DFT results

Within r²SCAN, TiMo₂SnS₈ (space group C2/m, #12) (+2.25% uniaxial strain along [100], other dimensions held) is found to have a D(E) averaged from about 0.4 eV below to about 0.4 eV above E_F of 0.463 states/eV per atom.

Within r²SCAN, Ni4B3 (space group Pnma) (-3% biaxial strain in the (001) plane, other dimensions held) is found to have a D(E) averaged from about 0.4 eV below to about 0.4 eV above E_F of 0.306 states/eV per atom, a strain energy E_s of 31.61 meV/atom and a direction-averaged in-plane stress σ_ip (positive for tension) of -22.09 GPa.

In₂GaTe₂S₂ (space group Pm, #6) (+1% uniaxial strain along [100]) was studied in r²SCAN, where its D(E) averaged from about 0.4 eV below to about 0.4 eV above E_F equals 0.249 states/eV per atom.

TaMnAl₁₀ (space group P312, #149) was studied in PBE, where its D(E) averaged from about 0.4 eV below to about 0.4 eV above E_F equals 0.280 states/eV per atom.

Within r²SCAN, ordered Hf₀.₅Zr₀.₅NbO₄ (space group P4̄m2, #115) (+1.5% biaxial strain in the (001) plane) (remark: doubtful) is found to have a D(E) averaged from about 0.4 eV below to about 0.4 eV above E_F of 0.498 states/eV per atom.

ordered WGe₀.₅Si₁.₅ (space group P2/m, #10) was studied in PBEsol, where its D(E) averaged from about 0.4 eV below to about 0.4 eV above E_F equals 0.161 states/eV per atom.

Within r2SCAN+rVV10, Sn2WMoSe8 (space group Imm2) (+2.4% uniaxial strain along [001], other dimensions held) is found to have a D(E) averaged from about 0.4 eV below to about 0.4 eV above E_F of 0.183 states/eV per atom, a strain energy E_s of 5.604 meV/atom and a σ (uniaxial, tension positive) of 3.360 GPa.

HfNb₇C₂N₆ (space group Pmm2, #25) (at 10 GPa) was studied in revTPSS, where its D(E) averaged from about 0.4 eV below to about 0.4 eV above E_F equals 0.422 states/eV per atom.

Within vdW-DF2, SnIn (space group C2/m, #12) (remark: doubtful: the k-mesh, or the interpolation on it, may be too coarse) is found to have a D(E) averaged from about 0.4 eV below to about 0.4 eV above E_F of 0.581 states/eV per atom.

Nb₇NiSi₈ (space group Pm, #6) was studied in PBEsol, where its D(E) averaged from about 0.4 eV below to about 0.4 eV above E_F equals 0.475 states/eV per atom.

Within LDA, Ta₅MoC₃N₃ (space group P3m1, #156) (-1% uniaxial strain along [11-20]) is found to have a D(E) averaged from about 0.4 eV below to about 0.4 eV above E_F of 0.341 states/eV per atom, a strain energy E_s of 1.825 meV/atom and a σ (uniaxial, tension positive) of -5.836 GPa.

WVO4 (space group P21/c) (spins alternating (001) planes) was studied in PBE+U, where its D(E) averaged from about 0.4 eV below to about 0.4 eV above E_F equals 0.383 states/eV per atom and its maximum atom-resolved spin moment equals 1.782 Bohr magnetons.

TaNbMo2Al12 (space group Pmmm) (-2.4% uniaxial strain along [100]) was studied in PBEsol, where its D(E) averaged from about 0.4 eV below to about 0.4 eV above E_F equals 0.366 states/eV per atom, its strain energy E_s equals 3.709 meV/atom and its σ (uniaxial, tension positive) equals -3.311 GPa.

Within LDA, ordered In₁.₅Al₁.₅N₂P (space group P3m1, #156) (at 9 GPa) is found to have a D(E) averaged from about 0.4 eV below to about 0.4 eV above E_F of 0.098 states/eV per atom.

HfTi₅N₆ (space group C2/m, #12) was studied in PBE, where its D(E) averaged from about 0.4 eV below to about 0.4 eV above E_F equals 0.397 states/eV per atom.

Within PBEsol, Nb₅MoC₃As₃ (space group P3m1, #156) is found to have a D(E) averaged from about 0.4 eV below to about 0.4 eV above E_F of 0.562 states/eV per atom.

Within GFN1-xTB (tight binding), Si₇C₃Ge₄ (space group Imm2, #44) (at 10 GPa) is found to have a D(E) averaged from about 0.4 eV below to about 0.4 eV above E_F of 0.077 states/eV per atom.

WSnMo2Te8 (space group P3m1) was studied in rev-vdW-DF2, where its D(E) averaged from about 0.4 eV below to about 0.4 eV above E_F equals 0.241 states/eV per atom.

Mg₅Co₉P₇ (space group P6̄, #174) was studied in PBE, where its D(E) averaged from about 0.4 eV below to about 0.4 eV above E_F equals 0.639 states/eV per atom.

LaCoAl₄ (space group Pmma, #51) was studied in PBE, where its D(E) averaged from about 0.4 eV below to about 0.4 eV above E_F equals 0.309 states/eV per atom.

Ge₃Si₅C₅Sn₃ (space group P3m1, #156) (+2% uniaxial strain along [1-100], other dimensions held) was studied in revTPSS, where its D(E) averaged from about 0.4 eV below to about 0.4 eV above E_F equals 0.154 states/eV per atom.

Within PBE+D3(BJ), TiMoSe₄ (space group Pmma, #51) is found to have a D(E) averaged from about 0.4 eV below to about 0.4 eV above E_F of 0.603 states/eV per atom.

CuGe₂ (space group Fmmm, #69) was studied in PBEsol, where its D(E) averaged from about 0.4 eV below to about 0.4 eV above E_F equals 0.349 states/eV per atom.

Within PBEsol, ordered Hf₀.₅Ti₀.₅NbO₄ (space group Cmm2, #35) (+1.5% biaxial strain in the (010) plane) (remark: doubtful: the average over energy may be far from the value at the Fermi level itself, and can even change the other way) is found to have a D(E) averaged from about 0.4 eV below to about 0.4 eV above E_F of 0.474 states/eV per atom.